DFT results

crystal & symmetry & case & theory & theoretical VBM–CBM gap [eV] \\
\hline
CH8N4O4S & P-1 & at 1.5 GPa & DD-r2SCANH & 9.40 \\
trigonal FrAg$_3$S$_2$ & P$\bar{3}$m1, #164 & - & WC & 1.96 \\
rhombohedral BaMgZn$_2$ & R3m, #160 & +2% [0001] uniaxial strain, lateral dimensions fixed & GGA-PBEsol & 0.00 \\
monoclinic Au$_2$CuSn$_4$ & C2/m, #12 & pressure: 2 GPa & GAM & 0.00 \\